DFT results

HSE06 hybrid DFT predicts that Cl8 Ge1 Mn3 [R3̄m, No. 166] has a theoretical band gap of 4.34 eV.
r2SCAN meta-GGA predicts that SiP2O7 [P63/m] has an effective mass of electrons in the (001) plane of 0.58 m0 and an electron effective mass me* along the c direction of 0.45 m0.
r2SCAN meta-GGA gives Ag5 Au6 Ga1 [Cmmm, No. 65] a reflectivity (450 nm) of 49 %, a reflectivity (550 nm) of 76 %, a reflectivity (633 nm) of 87 % and a reflectivity (650 nm) of 88 %.
r2SCAN meta-GGA predicts that Zr6ZnN [P-1] has a bulk modulus B0 of 107 GPa.